Compound; Symmetry; Method; Remark; Energy of mixing from BaMoO4 and PbMoO4 in the I41/a structure [meV/atom]
barium lead molybdenum oxide (BaPbMo2O8); No. 82; revTPSS; doubtful: it includes the strain energy of another functional's geometry; 8.457